Crystal & Symmetry & Case & Theory & Result \\
\hline
ordered PbSe0.5Te0.5 & P-3m1 & - & SG4 & min. optical phonon freq. at Γ (imag. as negative) 21.83 cm^-1 \\
InSiTe3 & P-31m & +2.4% biaxial strain in the (0001) plane, other dimensions held & LDA & elastic strain energy 10.72 meV per atom; mean in-plane stress σ_∥ (positive = tensile) 2.330 GPa \\
InCu2Ni & P4/mmm & - & PET-OMAD-S (machine-learned potential) & elastic stiffness coefficient c44 67.78 GPa; isotropic Poisson ratio (VRH) 0.341; longitudinal wave speed c_L in a polycrystal 4.619 km s⁻¹; shear sound speed (polycrystalline) 2.268 km s⁻¹; Θ_D (elastic) 321.1 K \\
ordered Mg0.75Cd0.25Ge2 & R-3m & - & PBEsol & near-Fermi-level density of states (DOS, window half-width ≈ 0.4 eV) 0.267 states/eV per atom; G_VRH 22.47 GPa; aggregate Young's modulus Y (VRH) 59.34 GPa; elastic stiffness coefficient c11 98.72 GPa; elastic stiffness coefficient c12 32.41 GPa; elastic stiffness coefficient c13 38.40 GPa \\